DFT results

Formula; Space group; Method; Result
yttrium nickel iron oxide (Y2NiFeO6); P2_1/c; r2SCAN+U; bulk modulus B 184 GPa
Sc-Ni-Zn compound Sc2Ni2Zn; P4/mbm; r2SCAN; "400–700 nm absorption cross section per volume of a sphere in water in the small-particle limit 17 μm²/μm³; 700–1350 nm absorption cross section per volume of a sphere in water in the small-particle limit 4.5 μm²/μm³"
Na3Cr2ZrTe6; C2/m; r2SCAN+rVV10; "abs(m_spin) on Cr (SOC) 3.50 Bohr magnetons; abs(m_spin) on Zr (SOC) 0.16 Bohr magnetons; total spin moment M_spin with spin–orbit coupling (SOC) 7.02 μB per formula unit"
palladium platinum boride (PdPt2B); Pnma; r2SCAN; "number of 4d electrons per palladium atom in filled states 9.2; EF-referenced center of mass of the occupied Pd 4d partial DOS -2.92 eV; number of 5d electrons per platinum atom in filled states 8.9; EF-referenced center of mass of the occupied Pt 5d partial DOS -3.65 eV; number of 2p electrons per boron atom in filled states 2.4; EF-referenced center of mass of the occupied B 2p partial DOS -5.53 eV"